DFT results

| formula | symmetry | case | functional | result | observed |
|---|---|---|---|---|---|
| zinc-blende AlP | F-43m | +1.2% shear strain between [110] and [001] | PBEsol on HSE06 bands with spin–orbit coupling | μn (directional avg., T = 300 K) 518.5 cm2/V·s; isotropically averaged hole mobility (T = 300 K) 144.1 cm2/V·s | unstrained AlP (zincblende, F-43m): electron mobility = 80 cm²/(V s) (300 K, high-purity) |
| wurtzite gallium(III) nitride | P63mc, #186 | (11-20) in-plane biaxial strain of -1.6% | PBEsol on HSE06 bands with spin–orbit coupling | μn (directional avg., T = 300 K) 1419 cm2/V·s; directionally averaged electron mobility in the plane of the applied strain at T = 300 K 1352 cm2/V·s; μe at 300 K (⊥ strained plane) 1554 cm2/V·s; isotropically averaged hole mobility (T = 300 K) 88.68 cm2/V·s; average hole mobility in the strained plane at 300 K 103.3 cm2/V·s; hole mobility perpendicular to the strained plane at 300 K 59.50 cm2/V·s | unstrained GaN (2H, P63mc): electron mobility = 900 cm²/(V s); unstrained GaN (wurtzite, P63mc): hole mobility = 30 cm²/(V s) |
| rock-salt BaTe | Fm-3m | -2% biaxial strain in the (001) plane | PBEsol on HSE06 bands with spin–orbit coupling | μn (directional avg., T = 300 K) 63.64 cm2/V·s; directionally averaged electron mobility in the plane of the applied strain at T = 300 K 65.83 cm2/V·s; μe at 300 K (⊥ strained plane) 59.26 cm2/V·s; isotropically averaged hole mobility (T = 300 K) 48.85 cm2/V·s; average hole mobility in the strained plane at 300 K 59.66 cm2/V·s; hole mobility perpendicular to the strained plane at 300 K 27.21 cm2/V·s | - |
| half-Heusler PtHfGe | - | +0.8% strain applied along the [001] axis | PBEsol on HSE06 bands with spin–orbit coupling | μn (directional avg., T = 300 K) 65.94 cm2/V·s; electron mobility parallel to the applied stress at 300 K 72.53 cm2/V·s; average μe perpendicular to the stress direction at T = 300 K 62.63 cm2/V·s; isotropically averaged hole mobility (T = 300 K) 207.1 cm2/V·s; μp (∥ stress, 300 K) 201.3 cm2/V·s; mean hole mobility transverse to the applied stress at 300 K 210.0 cm2/V·s | - |
| magnesium zinc oxide (MgZnO2) | P3m1, #156 | (0001) in-plane biaxial strain of +0.75% | PBEsol on HSE06 bands with spin–orbit coupling | μn (directional avg., T = 300 K) 176.8 cm2/V·s; directionally averaged electron mobility in the plane of the applied strain at T = 300 K 202.4 cm2/V·s; μe at 300 K (⊥ strained plane) 125.5 cm2/V·s | - |
| antifluorite lithium selenide | - | +1.6% strain applied along the [001] axis | PBEsol on HSE06 bands with spin–orbit coupling | μn (directional avg., T = 300 K) 116.8 cm2/V·s; electron mobility parallel to the applied stress at 300 K 132.6 cm2/V·s; average μe perpendicular to the stress direction at T = 300 K 108.9 cm2/V·s; isotropically averaged hole mobility (T = 300 K) 27.28 cm2/V·s; μp (∥ stress, 300 K) 25.31 cm2/V·s; mean hole mobility transverse to the applied stress at 300 K 28.26 cm2/V·s | - |
| indium aluminum nitride (InAlN2) | R3m, #160 | (0001) in-plane biaxial strain of +1% | PBEsol on HSE06 bands with spin–orbit coupling | μn (directional avg., T = 300 K) 1281 cm2/V·s; directionally averaged electron mobility in the plane of the applied strain at T = 300 K 1238 cm2/V·s; μe at 300 K (⊥ strained plane) 1367 cm2/V·s; isotropically averaged hole mobility (T = 300 K) 53.01 cm2/V·s; average hole mobility in the strained plane at 300 K 72.05 cm2/V·s; hole mobility perpendicular to the strained plane at 300 K 14.93 cm2/V·s | - |
| diamond-cubic germanium | Fd-3m, #227 | (001) in-plane biaxial strain of -0.75% | PBEsol on HSE06 bands with spin–orbit coupling | μn (directional avg., T = 300 K) 3384 cm2/V·s; directionally averaged electron mobility in the plane of the applied strain at T = 300 K 3348 cm2/V·s; μe at 300 K (⊥ strained plane) 3455 cm2/V·s; isotropically averaged hole mobility (T = 300 K) 4331 cm2/V·s; average hole mobility in the strained plane at 300 K 5058 cm2/V·s | unstrained Ge (Fd-3m): hole mobility = 0.182 m²/(V s) (300 K); unstrained Ge (diamond structure, Fd-3m): electron mobility = 3800 cm²/(V s) (298 K) |